| compound | space group | system | theory | remark | result |
|---|---|---|---|---|---|
| Y-Ru-In compound Y₆RuIn₂ | P31m, #157 | Cd_{In} defect, substitution level 1/6 | PBEsol | - | DOS near EF (about ±0.4 eV) 1.229 states/eV per atom |
| calcium ruthenium phosphide CaRu₆P₄ | P-6m2, #187 | neutral Nᵢ defect, 33-atom supercell | r²SCAN | - | DOS near EF (about ±0.4 eV) 0.520 states/eV per atom |
| GeSi4C2 | Cm | As substituting for Si (site 5 of 8), 1 in 24 | LDA | - | DOS near EF (about ±0.4 eV) 0.185 states/eV per atom |
| Ca2PdPtIn12 | I4/mmm | - | r²SCAN | - | DOS near EF (about ±0.4 eV) 0.306 states/eV per atom; ΔE_mix vs. P4/mmm CaPdIn₆ and P4/mmm CaPtIn₆ 1.099 meV atom⁻¹ |
| niobium tungsten molybdenum selenide NbWMo₂Se₈ | Cm, #8 | - | HSE06 | - | DOS near EF (about ±0.4 eV) 0.235 states/eV per atom |
| Ir-Rh-Zn-In compound IrRhZnIn | P-43m, #215 | - | HSE06 | doubtful | DOS near EF (about ±0.4 eV) 0.257 states/eV per atom |
| tantalum tungsten silicide TaWSi | Pnma, #62 | neutral Ta_{Si} defect, 24-atom supercell | r²SCAN+SOC | - | DOS near EF (about ±0.4 eV) 0.513 states/eV per atom |
| titanium copper silver fluoride TiCuAgF₈ | P3m1, #156 | - | PBEsol | - | DOS near EF (about ±0.4 eV) 0.583 states/eV per atom; spin polarisation in the vicinity of the Fermi level -15.14 %; maximum spin magnetic moment on a single atom 0.189 Bohr magnetons |
| L12 Pt₃Co | - | Pb_{Pt} defect, substitution level 1/24 | r²SCAN | - | DOS near EF (about ±0.4 eV) 0.746 states/eV per atom; spin polarisation in the vicinity of the Fermi level -20.61 %; cell spin magnetic moment 23.32 Bohr magnetons; maximum spin magnetic moment on a single atom 2.284 Bohr magnetons |
| In₇As₂Sb₅ | C2/m, #12 | - | r²SCAN+rVV10 | - | DOS near EF (about ±0.4 eV) 0.512 states/eV per atom |
| Ru-Rh-Pd compound RuRh₅Pd₂ | I4/mmm, #139 | neutral Va_{Ru} defect, 32-atom supercell | r²SCAN | - | DOS near EF (about ±0.4 eV) 1.300 states/eV per atom |
| barium gold germanide BaAuGe | P2₁3, #198 | Pt_{Au} defect, Pt doping level: 12.5% | BEEF-vdW | - | DOS near EF (about ±0.4 eV) 0.486 states/eV per atom |
| Pd-Cu compound Pd₃Cu₂ | C2/m, #12 | - | HSE06 | doubtful: the k-mesh, or the interpolation on it, may be too coarse | DOS near EF (about ±0.4 eV) 0.597 states/eV per atom |
| Zr2CN | P3m1 | neutral Zr vacancy (site 3 of 6), 36-atom cell | LDA | - | DOS near EF (about ±0.4 eV) 0.232 states/eV per atom |
| Sr2TaNbO6 | P4/mmm | neutral O vacancy (next to 1 Nb and 1 Ta), 30-atom cell | PBEsol | - | DOS near EF (about ±0.4 eV) 0.244 states/eV per atom |
| lanthanum zinc germanide La₂ZnGe | Fm-3m, #225 | neutral Zn_{La} defect, 32-atom supercell | r²SCAN+D3(BJ) | doubtful: the average over energy may be far from the value at the Fermi level itself, and can even change the other way | DOS near EF (about ±0.4 eV) 0.646 states/eV per atom |
| Sc-Pt-Al compound ScPt₆Al | P4/mmm, #123 | neutral Bᵢ defect, 32-atom supercell | r²SCAN | - | DOS near EF (about ±0.4 eV) 0.460 states/eV per atom |
| Ta-Ir-Co-Al compound TaIrCoAl | P4mm, #99 | neutral Va_{Al} defect, 32-atom supercell | TASK | - | DOS near EF (about ±0.4 eV) 0.633 states/eV per atom |
| RuIrO4 | Cmmm | neutral Ir vacancy, 24-atom cell | r²SCAN | - | DOS near EF (about ±0.4 eV) 0.514 states/eV per atom |
| Ta₅B₂P | Fmmm, #69 | Co_{Ta} defect (4-fold site), substitution level 1/20 | PBEsol | - | DOS near EF (about ±0.4 eV) 0.306 states/eV per atom; spin polarisation in the vicinity of the Fermi level -5.47 %; cell spin magnetic moment 0.552 Bohr magnetons; maximum spin magnetic moment on a single atom 0.483 Bohr magnetons |
| Sr-Hf-Ir-Al compound SrHfIr₂Al | I-4m2, #119 | neutral Va_{Hf} defect, 25-atom supercell | HSE06 | - | DOS near EF (about ±0.4 eV) 0.374 states/eV per atom |
| Sc5Al3 | C2/m | - | HISS | - | DOS near EF (about ±0.4 eV) 0.579 states/eV per atom |
| W₃Ti₂C₂N₃ | P3m1, #156 | S_{C} defect (next to 6 W), substitution level 1/8 | r²SCAN | - | DOS near EF (about ±0.4 eV) 0.370 states/eV per atom; spin polarisation in the vicinity of the Fermi level -8.13 %; cell spin magnetic moment 4.861 Bohr magnetons; maximum spin magnetic moment on a single atom 0.398 Bohr magnetons |
| V-Mo compound V₅Mo | P-3m1, #164 | Hf_{V} defect (site 1 of 3), substitution level 1/30 | PBEsol | - | DOS near EF (about ±0.4 eV) 1.383 states/eV per atom |